DFT results

With DFT-r2SCAN, we obtain for YSc2Al (space group P4mm) an average DOS within approximately ±0.4 eV of the Fermi level of 1.122 states/eV per atom. With DFT-r2SCAN, we obtain for a (11-20) slab of ZnKSb (space group P6_3/mmc, no. 194) (6.7 Å slab) a specific surface energy of 0.48 J m-2. With HSE06+D3, we obtain for a sheet of SnTeS4 (space group P2/m) (1 layer) an E_vac − E_VBM of 6.27 eV. With vdW-DF-C09, we obtain for a Li dopant on a Mg site in Pd3MgO6 (space group Cmmm, no. 65) (1 in every 4 substituted) (remark: doubtful) a M_tot per cell of 0.001 μB and a highest spin moment of any atom of 0.000 μB. Calculations on a (11-20) slab of GaCuSr2 (space group R3m, no. 160) (8.7 Å slab) with WC yield a work function Φ of 2.11 eV. Calculations on a (1 1 0) slab of AgPtO2 (space group C2/m, no. 12) (8.8 Å slab) with optB86b-vdW yield a work function Φ of 5.77 eV. With BEEF-vdW, we obtain for a Sn dopant on an In site (site 5 of 5) in GaIn5As3Sb3 (space group Pmm2, no. 25) (1 in every 10 substituted) a ΔE_sub of 0.53 eV. With DFT-r2SCAN, we obtain for a neutral F-site vacancy (next to 1 Na and 1 Nb) in NbNaCs2OF5 (space group I4mm, no. 107) (simulation box of 30 atoms) a mean outward displacement of first-shell atoms from the defect site of 0.268 Å and a largest displacement magnitude among host-lattice atoms of 0.292 Å. With DFT (LDA), we obtain for a (11-20) slab of ZnCr2C (space group R-3m, no. 166) (8.4 Å slab) an average DOS within approximately ±0.2 eV of the Fermi level of 0.910 states/eV per atom, a spin polarization near the Fermi level of 22.65 % and a highest spin moment of any atom of 2.908 μB. Calculations on a (0 0 1) slab of VAgSrTe3 (space group P2_1/m, no. 11) (9.4 Å slab) with DFT-PBEsol yield an average DOS within approximately ±0.2 eV of the Fermi level of 0.526 states/eV per atom, a spin polarization near the Fermi level of 99.94 % and a highest spin moment of any atom of 2.061 μB. With DFT-PBEsol, we obtain for the (101) surface of Ti5GeSb2 (space group I4/mcm) (11.5 Å film) an average DOS within approximately ±0.2 eV of the Fermi level of 1.130 states/eV per atom. With r2SCAN+rVV10, we obtain for a neutral Bi antisite on the Mn site in BiMnS2Cl (space group Pnma, no. 62) (simulation box of 40 atoms) (remark: not the ground state) a highest spin moment of any atom of 4.515 μB.